ωB97M-V//ωB97X-D3(BJ) gives gaseous Pd(OAc)⁻ (rearranged, anion of: (acetato)palladium) a ground-state multiplicity of 1.
ωB97M-V//ωB97X-D3(BJ) predicts that gaseous IrO2H2 (name: dihydridodioxoiridium) has a ground-state multiplicity of 2.
ωB97M-V//PBE0-D3(BJ) gives gaseous NiHCl (remark: the program warned about an electronic state) a spin multiplicity of the ground state of 3.
ωB97M-V//ωB97X-D3(BJ) predicts that gaseous Mo(CO)3(CNMe)⁻ (anion of: tricarbonyl(methyl isocyanide)molybdenum) has a ground-state multiplicity of 2.